Compound; System; Functional; new As-Si bond length in the product [Å]; new Cl-Si bond length in the product [Å]
otherwise hydrogen-terminated Si(001) 2x1 surface; reaction AsCl3(g) → AsCl2* + Cl* (dissociative adsorption) at the two atoms of one dimer (bare Si and bare Si), 2.36 nm² cell; r2SCAN+rVV10; 2.42; 2.08